Relaxed structures from a DFT study of these cases:
- In on Si's site with added H near the interface of SiO2 on Si(001) (model 3)
- In on Si's site near the interface of SiO2 on Si(001) (model 3)

They can include metastable forms and reference structures, such as a clean host or a free molecule. Learned potentials proposed many of the starting structures, and made any amorphous part.

A periodic cell (H7InO69Si132), relaxed in r2SCAN:
209
Lattice="10.8886 0 0 0 10.8886 0 0.5359 0.1607 30.0152" pbc="T T T"
O 2.811 8.182 0.144
O 8.322 2.696 0.236
Si 4.384 4.103 0.632
Si 1.652 7.095 0.596
Si 3.931 9.305 0.616
Si 1.279 1.276 0.714
Si 9.13 9.089 0.73
Si 7.245 1.558 0.761
Si 9.436 3.767 0.82
Si 7.445 7.369 0.753
Si 2.808 5.404 1.845
Si 8.321 5.511 1.949
Si 5.573 8.198 1.933
Si 2.829 0.024 1.958
Si 5.668 2.76 2.039
Si 0.083 8.199 1.954
Si 8.292 10.834 2.083
Si 0.044 2.615 2.17
Si 4.226 1.373 3.317
Si 1.484 4.079 3.32
Si 4.217 6.751 3.252
Si 1.451 9.556 3.329
Si 6.979 4.152 3.373
Si 9.711 6.779 3.363
Si 6.838 9.553 3.4
Si 9.627 1.254 3.503
Si 2.844 8.14 4.62
Si 2.854 2.723 4.683
Si 8.281 2.726 4.735
Si 0.155 5.423 4.73
Si 5.557 5.449 4.701
Si 8.277 8.153 4.679
Si 5.526 0.026 4.755
Si 0.14 10.831 4.799
Si 4.166 9.499 6.047
Si 1.497 1.356 6.075
Si 6.911 1.382 6.093
Si 4.212 4.078 6.06
Si 9.664 4.061 6.078
Si 1.515 6.804 6.056
Si 6.928 6.797 6.061
Si 9.63 9.48 6.099
Si 5.558 2.73 7.445
Si 11.007 2.696 7.432
Si 2.864 5.441 7.426
Si 8.294 5.426 7.421
Si 11.015 8.129 7.434
Si 5.551 8.151 7.406
Si 2.827 10.86 7.428
Si 8.283 10.888 7.43
Si 4.189 1.349 8.765
Si 9.65 1.342 8.817
Si 1.482 4.066 8.754
Si 6.94 4.076 8.803
Si 4.218 6.798 8.813
Si 9.664 6.767 8.793
Si 1.468 9.504 8.804
Si 6.907 9.514 8.755
Si 2.81 2.696 10.112
Si 11.039 5.4 10.139
Si 8.274 8.148 10.097
Si 5.53 10.861 10.1
Si 8.294 2.719 10.179
Si 5.592 5.433 10.169
Si 2.839 8.156 10.175
Si 11.006 10.856 10.18
Si 1.503 1.333 11.525
Si 6.89 1.301 11.455
Si 4.16 4.065 11.457
Si 9.699 4.072 11.532
Si 1.505 6.744 11.527
Si 6.959 6.817 11.515
Si 9.615 9.471 11.495
Si 4.187 9.557 11.528
Si 5.363 2.532 12.739
Si 8.409 5.528 12.832
Si 10.987 8.093 12.836
Si 5.582 8.205 12.834
Si 8.21 10.82 12.82
Si 11.06 2.694 12.883
Si 2.91 5.419 12.919
Si 2.831 10.885 12.961
H 6.229 3.539 13.441
Si 9.617 1.269 14.082
Si 4.253 6.908 14.233
Si 1.422 9.418 14.164
Si 1.567 4.03 14.269
Si 9.7 6.803 14.322
Si 6.896 9.506 14.277
Si 4.191 1.351 14.387
In 7.265 4.432 14.798
Si 10.883 10.734 15.422
Si 11.091 5.37 15.622
Si 2.788 8.153 15.556
Si 8.548 2.509 15.723
Si 8.289 8.185 15.657
Si 5.606 10.893 15.7
Si 3.115 2.97 15.76
Si 5.633 5.988 15.886
O 1.064 0.897 16.086
Si 10.234 3.61 16.911
Si 1.76 6.532 16.947
Si 3.999 9.629 16.893
Si 7.293 1.085 17.031
Si 4.185 4.651 16.966
Si 9.41 9.732 16.962
Si 0.94 1.975 17.289
O 2.485 2.493 17.258
Si 6.932 7.266 17.369
O 2.89 5.501 17.533
H 3.082 10.575 17.588
O 8.292 10.781 17.569
O 4.988 3.972 18.21
O 6.75 1.977 18.289
H 9.798 3.996 18.267
O 1.074 7.203 18.26
O 10.008 8.971 18.283
Si 5.381 8.633 18.45
O 0.408 1.146 18.58
Si 6.31 3.398 18.927
O 7.541 4.47 18.9
O 9.562 6.417 18.991
Si 10.618 7.658 19.013
Si 7.977 6.029 19.164
O 5.914 9.941 19.297
O 4.774 7.586 19.576
Si 10.962 1.212 20.159
O 5.88 3.128 20.449
O 9.364 1.166 20.501
O 11.026 8.106 20.514
O 0.698 2.596 20.681
O 7.718 6.312 20.754
Si 5.635 10.454 20.808
O 0.72 10.755 20.807
O 4.636 0.825 20.885
O 3.277 3.027 21.031
Si 4.571 7.699 21.185
Si 4.723 2.388 21.296
O 1.582 4.987 21.424
Si 10.932 9.427 21.448
O 7.047 10.934 21.405
O 3.044 7.287 21.522
Si 8.612 0.275 21.644
Si 1.791 3.367 21.58
O 4.945 9.223 21.618
O 9.353 9.724 21.693
O 5.52 6.69 22.008
Si 7.015 6.119 22.205
Si 2.34 6.083 22.343
O 7.003 4.565 22.683
O 5.195 2.571 22.835
O 0.784 9.159 22.849
O 8.764 1.015 23.066
O 1.532 2.834 23.08
O 3.49 5.248 23.124
O 7.721 6.984 23.378
O 1.366 6.687 23.474
Si 6.216 3.527 23.655
H 1.988 3.243 23.823
Si 0.676 8.044 24.008
O 10.036 7.705 24.306
Si 8.096 1.214 24.517
O 7.211 2.572 24.496
O 5.359 4.408 24.711
Si 3.921 5.131 24.668
Si 8.582 7.208 24.728
O 7.192 10.795 24.902
O 2.753 4.199 25.312
O 4.011 6.588 25.347
O 1.363 8.591 25.346
O 8.688 5.796 25.533
O 9.317 1.412 25.557
O 7.965 8.366 25.687
O 5.445 8.82 25.711
Si 6.887 9.554 25.913
H 2.824 10.596 25.856
O 0.752 2.686 26.155
Si 4.547 7.665 26.433
Si 2.158 9.441 26.465
Si 2.031 3.561 26.609
Si 10.158 2.227 26.66
O 9.353 3.598 26.999
Si 8.957 5.174 27.005
O 3.276 8.423 27.093
O 3.108 2.605 27.335
O 5.279 4.142 27.429
O 6.926 10.185 27.411
O 5.411 6.825 27.528
O 1.628 4.782 27.577
O 1.12 9.974 27.588
O 5.362 1.436 27.739
O 10.174 6.022 27.693
O 10.367 1.196 27.9
O 7.598 5.336 27.857
Si 4.556 2.808 28.017
Si 6.013 5.433 28.107
Si 6.147 0.221 28.484
Si 0.574 5.521 28.549
Si 11.02 10.763 28.593
O 9.903 9.729 29.167
O 1.371 6.721 29.28
H 7.688 7.298 29.335
O 5.098 10.174 29.292
O 7.212 0.917 29.473
O 4.394 3.099 29.604
O 10.914 4.434 29.604
H 2.322 2.351 29.704
O 5.741 5.353 29.711
O 0.92 0.316 29.931

A periodic cell (H7InO69Si132, charge -1, net moment 1 μB), relaxed in r2SCAN:
209
Lattice="10.8886 0 0 0 10.8886 0 0.5359 0.1607 30.0152" pbc="T T T"
O 2.815 8.196 0.127
O 8.323 2.713 0.216
Si 4.392 4.114 0.617
Si 1.659 7.106 0.584
Si 3.931 9.319 0.611
Si 1.29 1.285 0.697
Si 7.248 1.575 0.748
Si 7.453 7.385 0.736
Si 9.139 9.106 0.716
Si 9.441 3.78 0.804
Si 2.816 5.417 1.83
Si 8.33 5.526 1.933
Si 0.09 8.214 1.941
Si 5.58 8.212 1.918
Si 2.834 0.039 1.952
Si 5.674 2.777 2.031
Si 0.047 2.622 2.15
Si 8.298 10.851 2.067
Si 4.225 6.766 3.239
Si 4.23 1.39 3.309
Si 1.489 4.09 3.3
Si 1.456 9.57 3.322
Si 6.988 4.171 3.362
Si 9.717 6.795 3.35
Si 6.844 9.569 3.384
Si 9.632 1.27 3.491
Si 2.854 8.156 4.61
Si 5.535 0.043 4.742
Si 2.856 2.742 4.67
Si 8.291 2.745 4.724
Si 0.163 5.437 4.713
Si 5.566 5.469 4.692
Si 8.283 8.17 4.667
Si 0.146 10.85 4.79
Si 4.217 4.097 6.046
Si 1.525 6.818 6.041
Si 4.176 9.518 6.037
Si 1.501 1.379 6.068
Si 6.918 1.401 6.079
Si 9.675 4.079 6.068
Si 6.933 6.82 6.055
Si 9.634 9.499 6.088
Si 5.562 2.747 7.429
Si 11.015 2.717 7.435
Si 8.301 5.443 7.408
Si 2.874 5.461 7.417
Si 0.136 8.147 7.414
Si 5.56 8.178 7.406
Si 2.841 10.887 7.414
Si 8.287 10.909 7.42
Si 4.204 1.367 8.762
Si 9.644 1.363 8.813
Si 1.507 4.081 8.753
Si 6.941 4.093 8.785
Si 4.226 6.819 8.806
Si 9.675 6.787 8.772
Si 1.479 9.528 8.778
Si 6.912 9.55 8.76
Si 2.853 2.726 10.12
Si 11.051 5.421 10.118
Si 8.288 8.171 10.077
Si 5.549 10.906 10.122
Si 8.267 2.726 10.177
Si 5.602 5.449 10.157
Si 2.85 8.194 10.159
Si 11.018 10.875 10.154
Si 1.521 1.346 11.495
Si 6.846 1.369 11.524
Si 4.227 4.062 11.484
Si 9.678 4.105 11.485
Si 1.507 6.783 11.498
Si 6.982 6.832 11.487
Si 9.629 9.495 11.473
Si 4.197 9.587 11.529
Si 11.04 2.702 12.807
Si 8.381 5.511 12.83
Si 10.972 8.098 12.828
Si 5.599 8.208 12.809
Si 8.225 10.844 12.793
Si 5.455 2.683 12.915
Si 2.943 5.461 12.854
Si 2.823 10.903 12.963
Si 9.637 1.284 14.06
Si 1.516 4.107 14.094
Si 1.43 9.416 14.148
Si 4.284 6.899 14.216
Si 6.933 9.499 14.242
Si 9.687 6.786 14.298
Si 4.155 1.382 14.382
In 6.938 4.14 14.397
Si 10.918 10.766 15.398
Si 2.827 8.158 15.521
Si 8.518 2.594 15.608
Si 11.135 5.376 15.568
Si 5.65 10.912 15.633
Si 8.306 8.177 15.654
Si 5.689 5.867 15.779
O 1.083 0.946 16.076
Si 3.655 2.495 16.495
Si 10.195 3.654 16.818
Si 4.062 9.627 16.835
Si 1.807 6.531 16.899
Si 9.428 9.763 16.93
Si 7.343 1.142 16.953
Si 4.274 4.661 17.055
H 4.623 1.674 17.274
Si 0.843 2.006 17.28
Si 6.942 7.177 17.316
O 2.363 2.476 17.544
O 2.927 5.499 17.504
O 8.317 10.825 17.527
H 3.131 10.545 17.555
O 6.821 2.075 18.206
H 9.779 4.082 18.164
O 1.101 7.216 18.202
O 10.039 9.008 18.257
O 5.162 4.273 18.392
Si 5.415 8.595 18.395
O 11.086 1.148 18.514
Si 6.423 3.446 18.967
O 9.604 6.459 18.998
Si 10.662 7.692 18.967
O 7.701 4.45 19.051
Si 8.032 6.047 19.172
O 5.952 9.891 19.279
O 4.758 7.573 19.525
Si 10.908 1.227 20.108
O 5.965 3.021 20.45
O 9.333 1.198 20.54
O 11.088 8.135 20.469
O 0.721 2.592 20.59
O 7.745 6.397 20.758
Si 5.644 10.411 20.779
O 0.708 10.788 20.756
O 4.638 0.78 20.872
O 3.32 3.018 20.962
Si 4.56 7.673 21.128
Si 4.749 2.348 21.259
O 1.596 4.963 21.368
Si 10.953 9.448 21.4
O 7.041 10.892 21.419
Si 1.821 3.343 21.494
O 3.031 7.275 21.478
Si 8.603 0.255 21.646
O 4.943 9.185 21.589
O 9.369 9.716 21.656
O 5.494 6.65 21.956
Si 7.005 6.133 22.174
Si 2.322 6.073 22.292
O 7.008 4.572 22.64
O 5.183 2.569 22.811
O 0.799 9.184 22.812
O 1.566 2.795 22.994
O 8.763 0.965 23.085
O 3.463 5.252 23.101
O 1.323 6.683 23.403
O 7.657 6.993 23.388
Si 6.212 3.534 23.608
H 2.027 3.2 23.736
Si 0.655 8.048 23.946
O 10.002 7.738 24.223
Si 8.08 1.219 24.514
O 7.211 2.585 24.457
Si 3.916 5.135 24.634
O 5.359 4.421 24.666
Si 8.567 7.231 24.699
O 7.161 10.818 24.919
O 2.76 4.195 25.289
O 4.005 6.59 25.32
O 1.33 8.556 25.309
O 8.716 5.826 25.512
O 9.294 1.428 25.562
O 7.967 8.386 25.676
O 5.44 8.823 25.705
H 2.789 10.573 25.777
Si 6.877 9.562 25.913
O 0.748 2.693 26.132
Si 4.531 7.667 26.409
Si 2.127 9.428 26.411
Si 10.154 2.245 26.649
Si 2.028 3.57 26.584
O 9.361 3.625 26.983
Si 8.963 5.201 26.985
O 3.252 8.426 27.053
O 3.102 2.618 27.324
O 5.279 4.149 27.403
O 6.92 10.182 27.416
O 1.617 4.796 27.543
O 5.387 6.83 27.513
O 1.097 9.984 27.531
O 5.359 1.444 27.716
O 10.171 6.046 27.691
O 7.591 5.362 27.816
O 10.371 1.218 27.891
Si 4.555 2.817 27.998
Si 6.007 5.443 28.083
Si 6.142 0.235 28.477
Si 0.577 5.533 28.534
Si 11.027 10.776 28.566
O 9.913 9.747 29.151
O 1.383 6.728 29.263
H 7.698 7.313 29.318
O 5.088 10.197 29.285
O 7.207 0.941 29.456
O 4.404 3.11 29.584
O 10.921 4.441 29.583
H 2.335 2.372 29.698
O 5.75 5.358 29.687
O 0.96 0.319 29.885

A periodic cell (H7InO69Si132, charge -1, net moment 1 μB), relaxed in r2SCAN:
209
Lattice="10.8886 0 0 0 10.8886 0 0.5359 0.1607 30.0152" pbc="T T T"
O 2.812 8.182 0.138
O 8.323 2.693 0.233
Si 4.388 4.104 0.645
Si 1.656 7.096 0.609
Si 3.931 9.303 0.626
Si 1.286 1.28 0.726
Si 9.133 9.09 0.744
Si 7.249 1.558 0.774
Si 9.436 3.762 0.831
Si 7.45 7.371 0.768
Si 2.81 5.404 1.851
Si 5.574 8.2 1.94
Si 2.833 0.023 1.964
Si 5.672 2.762 2.048
Si 8.328 5.509 1.955
Si 0.085 8.2 1.961
Si 8.294 10.834 2.092
Si 0.042 2.609 2.178
Si 4.228 1.374 3.323
Si 1.487 4.074 3.324
Si 4.218 6.753 3.259
Si 1.454 9.556 3.337
Si 6.983 4.156 3.381
Si 9.715 6.779 3.37
Si 6.838 9.554 3.408
Si 9.625 1.253 3.515
Si 2.847 8.14 4.617
Si 2.856 2.722 4.679
Si 8.281 2.729 4.732
Si 0.159 5.42 4.726
Si 5.559 5.453 4.7
Si 8.28 8.153 4.672
Si 5.526 0.028 4.754
Si 0.142 10.829 4.8
Si 4.165 9.499 6.045
Si 1.501 1.357 6.073
Si 6.912 1.386 6.09
Si 4.213 4.079 6.055
Si 9.665 4.06 6.074
Si 1.52 6.803 6.051
Si 6.932 6.801 6.058
Si 9.629 9.476 6.096
Si 5.557 2.732 7.431
Si 11.007 2.696 7.417
Si 2.868 5.441 7.41
Si 8.298 5.427 7.405
Si 11.016 8.127 7.417
Si 5.552 8.154 7.392
Si 2.83 10.861 7.415
Si 8.284 10.889 7.411
Si 1.484 4.067 8.735
Si 6.91 9.518 8.74
Si 9.649 1.342 8.799
Si 4.19 1.35 8.752
Si 6.942 4.077 8.785
Si 4.219 6.799 8.795
Si 9.666 6.767 8.777
Si 1.469 9.502 8.786
Si 2.811 2.697 10.085
Si 5.592 5.435 10.142
Si 11.043 5.401 10.111
Si 2.841 8.157 10.148
Si 8.277 8.15 10.066
Si 5.532 10.867 10.078
Si 8.297 2.72 10.151
Si 11.004 10.854 10.152
Si 6.894 1.305 11.434
Si 4.158 4.068 11.428
Si 1.503 1.332 11.494
Si 9.703 4.071 11.501
Si 1.509 6.744 11.501
Si 6.96 6.822 11.483
Si 9.614 9.471 11.469
Si 4.186 9.561 11.499
Si 5.35 2.525 12.704
Si 11.061 2.694 12.847
Si 8.411 5.53 12.789
Si 10.984 8.091 12.802
Si 5.582 8.206 12.799
Si 8.214 10.82 12.789
Si 2.912 5.419 12.886
Si 2.825 10.881 12.926
H 6.175 3.527 13.464
Si 9.62 1.269 14.05
Si 1.418 9.416 14.132
Si 1.569 4.028 14.233
Si 4.255 6.909 14.2
Si 6.893 9.507 14.244
Si 9.697 6.801 14.287
Si 4.179 1.345 14.353
In 7.27 4.435 14.748
Si 10.88 10.732 15.39
Si 2.787 8.153 15.523
Si 11.091 5.369 15.583
Si 8.284 8.182 15.623
Si 8.544 2.51 15.686
Si 3.113 2.967 15.724
Si 5.602 10.894 15.667
Si 5.636 5.984 15.852
O 1.06 0.881 16.079
Si 10.23 3.612 16.872
Si 4.185 4.649 16.928
Si 1.76 6.529 16.908
Si 4 9.625 16.865
Si 9.403 9.73 16.924
Si 7.29 1.086 16.995
O 2.481 2.496 17.228
Si 0.935 1.98 17.259
Si 6.929 7.264 17.34
O 2.892 5.501 17.502
O 8.289 10.781 17.54
H 3.087 10.568 17.571
O 4.985 3.973 18.181
H 9.799 3.997 18.231
O 1.071 7.196 18.228
O 6.751 1.976 18.261
O 10.004 8.972 18.251
Si 5.382 8.629 18.423
O 0.41 1.171 18.57
Si 6.308 3.398 18.893
O 7.539 4.47 18.882
O 9.559 6.419 18.973
Si 10.616 7.658 18.976
Si 7.973 6.032 19.136
O 5.916 9.936 19.279
O 4.779 7.587 19.563
Si 10.959 1.222 20.143
O 5.877 3.129 20.419
O 9.361 1.176 20.492
O 11.03 8.109 20.478
O 0.693 2.599 20.69
O 7.717 6.31 20.734
Si 5.634 10.457 20.783
O 0.713 10.76 20.785
O 4.632 0.827 20.86
O 3.277 3.03 21.016
Si 4.578 7.704 21.17
Si 4.724 2.39 21.269
O 1.586 4.989 21.425
Si 10.925 9.425 21.414
O 7.042 10.944 21.388
O 3.053 7.288 21.515
Si 8.609 0.274 21.624
Si 1.795 3.369 21.576
O 4.944 9.23 21.602
O 9.344 9.719 21.653
O 5.53 6.704 22.004
Si 7.023 6.123 22.188
Si 2.346 6.088 22.339
O 7.002 4.57 22.668
O 5.199 2.572 22.808
O 0.77 9.159 22.819
O 8.769 0.992 23.058
O 1.55 2.836 23.079
O 3.493 5.254 23.124
O 7.744 6.979 23.362
O 1.367 6.698 23.463
Si 6.217 3.524 23.635
H 1.999 3.251 23.823
Si 0.68 8.059 23.993
O 10.044 7.719 24.316
Si 8.101 1.209 24.506
O 7.216 2.567 24.467
O 5.359 4.396 24.698
Si 3.925 5.129 24.668
Si 8.589 7.21 24.723
O 7.194 10.796 24.902
O 2.754 4.202 25.311
O 4.025 6.585 25.345
O 1.386 8.624 25.31
O 9.323 1.419 25.541
O 8.698 5.8 25.528
O 7.959 8.365 25.676
O 5.442 8.824 25.718
Si 6.886 9.557 25.918
H 2.846 10.608 25.883
O 0.756 2.687 26.154
Si 4.549 7.663 26.438
Si 2.162 9.448 26.465
Si 2.034 3.562 26.614
Si 10.16 2.227 26.656
O 9.353 3.599 26.986
Si 8.963 5.177 27.004
O 3.267 8.413 27.085
O 3.117 2.607 27.331
O 5.284 4.144 27.425
O 6.929 10.189 27.412
O 5.413 6.825 27.531
O 1.629 4.783 27.579
O 1.105 9.968 27.572
O 5.366 1.436 27.74
O 10.182 6.02 27.688
O 7.6 5.34 27.846
O 10.362 1.189 27.888
Si 4.563 2.809 28.022
Si 6.017 5.433 28.114
Si 6.148 0.222 28.496
Si 0.576 5.519 28.56
Si 11.02 10.763 28.595
O 9.908 9.733 29.176
O 1.375 6.717 29.287
H 7.692 7.298 29.349
O 5.098 10.17 29.291
O 7.212 0.92 29.478
O 4.4 3.105 29.603
O 10.907 4.427 29.6
H 2.332 2.368 29.727
O 5.749 5.349 29.712
O 0.943 0.328 29.908

A periodic cell (H7InO69Si132, charge -1, net moment 1 μB), relaxed in r2SCAN:
209
Lattice="10.8886 0 0 0 10.8886 0 0.5359 0.1607 30.0152" pbc="T T T"
O 2.813 8.181 0.137
O 8.325 2.693 0.232
Si 4.39 4.103 0.648
Si 1.658 7.095 0.61
Si 3.932 9.302 0.626
Si 1.29 1.277 0.726
Si 9.133 9.089 0.744
Si 7.25 1.559 0.774
Si 9.439 3.76 0.83
Si 7.452 7.37 0.766
Si 2.812 5.403 1.851
Si 5.576 8.199 1.937
Si 2.835 0.021 1.964
Si 5.674 2.761 2.05
Si 8.331 5.508 1.952
Si 0.085 8.199 1.96
Si 8.295 10.833 2.091
Si 0.045 2.607 2.176
Si 4.229 1.372 3.323
Si 1.489 4.072 3.323
Si 4.222 6.752 3.257
Si 1.455 9.554 3.335
Si 6.988 4.155 3.378
Si 9.716 6.777 3.369
Si 6.839 9.552 3.407
Si 9.627 1.251 3.513
Si 2.85 8.139 4.613
Si 2.857 2.72 4.678
Si 8.284 2.73 4.729
Si 0.16 5.417 4.724
Si 5.563 5.45 4.697
Si 8.28 8.151 4.67
Si 5.528 0.026 4.753
Si 0.144 10.827 4.797
Si 1.524 6.8 6.046
Si 4.168 9.497 6.043
Si 1.501 1.354 6.072
Si 6.914 1.387 6.084
Si 4.218 4.075 6.051
Si 9.669 4.056 6.074
Si 6.935 6.798 6.057
Si 9.632 9.474 6.092
Si 5.561 2.73 7.429
Si 11.01 2.692 7.421
Si 2.872 5.436 7.403
Si 8.3 5.422 7.403
Si 0.133 8.125 7.409
Si 5.553 8.151 7.39
Si 2.832 10.859 7.413
Si 8.286 10.891 7.404
Si 4.194 1.347 8.75
Si 1.501 4.055 8.732
Si 6.911 9.522 8.729
Si 9.645 1.34 8.802
Si 6.945 4.072 8.785
Si 4.217 6.795 8.793
Si 9.675 6.763 8.768
Si 1.47 9.5 8.783
Si 8.289 8.161 10.045
Si 2.829 2.696 10.094
Si 5.591 5.431 10.138
Si 11.058 5.394 10.095
Si 2.838 8.154 10.146
Si 5.539 10.865 10.075
Si 8.286 2.71 10.159
Si 11.006 10.852 10.15
Si 4.186 4.052 11.445
Si 6.968 6.836 11.448
Si 1.506 1.328 11.493
Si 6.859 1.319 11.454
Si 9.71 4.077 11.481
Si 1.501 6.743 11.5
Si 9.614 9.469 11.468
Si 4.183 9.561 11.491
Si 5.382 2.582 12.787
Si 11.055 2.686 12.841
Si 8.413 5.554 12.763
Si 10.958 8.067 12.811
Si 5.599 8.213 12.775
Si 8.21 10.826 12.779
Si 2.91 5.404 12.866
Si 2.815 10.863 12.926
Si 9.641 1.235 14.058
In 7.123 3.847 14.058
Si 1.434 9.372 14.126
Si 1.566 4.024 14.222
Si 4.291 6.88 14.158
Si 6.893 9.512 14.236
Si 4.168 1.329 14.334
Si 9.669 6.774 14.303
Si 10.905 10.695 15.39
Si 2.824 8.116 15.516
H 6.703 5.085 15.573
Si 11.087 5.363 15.574
Si 8.271 8.178 15.617
Si 8.531 2.52 15.655
Si 3.097 2.941 15.708
Si 5.599 10.898 15.658
Si 5.595 6.047 15.928
O 1.058 0.868 16.087
Si 10.2 3.62 16.846
Si 4.162 4.609 16.934
Si 1.759 6.515 16.9
Si 4.001 9.624 16.855
Si 9.406 9.719 16.915
Si 7.301 1.085 16.974
Si 0.906 1.985 17.248
O 2.45 2.512 17.221
Si 6.939 7.309 17.379
O 2.884 5.479 17.504
H 3.059 10.555 17.538
O 8.299 10.781 17.524
O 4.991 3.937 18.165
H 9.774 3.995 18.209
O 1.072 7.194 18.216
O 9.995 8.96 18.247
O 6.781 1.971 18.256
Si 5.37 8.658 18.439
O 0.385 1.186 18.566
Si 6.319 3.384 18.89
O 7.527 4.481 18.877
O 9.562 6.41 18.972
Si 10.618 7.652 18.97
Si 7.975 6.035 19.147
O 5.904 9.96 19.295
O 4.774 7.606 19.573
Si 10.952 1.231 20.143
O 5.884 3.118 20.415
O 9.357 1.191 20.503
O 11.033 8.108 20.47
O 0.699 2.603 20.688
O 7.727 6.309 20.744
Si 5.628 10.469 20.804
O 0.706 10.762 20.773
O 4.619 0.832 20.883
O 3.282 3.05 21.007
Si 4.579 7.712 21.182
Si 4.723 2.399 21.273
O 1.584 4.995 21.431
Si 10.92 9.427 21.402
O 7.037 10.961 21.402
O 3.054 7.294 21.525
Si 8.608 0.279 21.63
Si 1.799 3.375 21.574
O 4.949 9.235 21.62
O 9.337 9.719 21.636
O 5.534 6.706 22.005
Si 7.028 6.127 22.196
Si 2.345 6.093 22.347
O 7.006 4.573 22.672
O 5.195 2.587 22.811
O 0.761 9.163 22.809
O 8.78 0.981 23.069
O 1.563 2.832 23.074
O 3.492 5.258 23.13
O 7.748 6.985 23.367
O 1.364 6.705 23.466
Si 6.219 3.53 23.64
H 2.009 3.248 23.82
Si 0.679 8.07 23.991
O 10.045 7.732 24.325
Si 8.101 1.207 24.512
O 7.217 2.565 24.464
O 5.364 4.404 24.702
Si 3.926 5.13 24.673
Si 8.592 7.216 24.73
O 7.189 10.796 24.905
O 2.758 4.197 25.312
O 1.395 8.644 25.298
O 4.021 6.586 25.35
O 8.703 5.804 25.53
O 9.318 1.419 25.551
O 7.955 8.367 25.683
O 5.439 8.825 25.72
Si 6.882 9.559 25.922
H 2.855 10.62 25.895
O 0.755 2.687 26.154
Si 4.545 7.666 26.442
Si 2.165 9.458 26.465
Si 2.033 3.563 26.615
Si 10.16 2.229 26.662
O 9.354 3.603 26.988
Si 8.963 5.18 27.006
O 3.263 8.417 27.087
O 3.112 2.608 27.336
O 5.278 4.147 27.426
O 6.927 10.192 27.415
O 5.409 6.828 27.535
O 1.625 4.787 27.572
O 1.1 9.972 27.567
O 5.365 1.439 27.739
O 10.179 6.024 27.695
O 7.596 5.342 27.842
O 10.364 1.195 27.895
Si 4.56 2.811 28.025
Si 6.013 5.434 28.116
Si 6.146 0.225 28.497
Si 0.575 5.52 28.561
Si 11.02 10.764 28.596
O 9.908 9.735 29.175
O 1.377 6.716 29.287
H 7.694 7.298 29.347
O 5.094 10.173 29.291
O 7.21 0.923 29.478
O 4.401 3.105 29.605
O 10.911 4.424 29.598
H 2.335 2.363 29.725
O 5.75 5.348 29.714
O 0.947 0.323 29.909
